r2SCAN+rVV10 run on Si(110), H-capped at every top Si atom, with F in place of 9.6 H per nm², removal of one surface atom as SiF4(g), 1.25 nm² slab cell (remark: not checked against measurements; an upper bound) finished: E_removal (easiest site found, any ligands from the surface) = 3.00 eV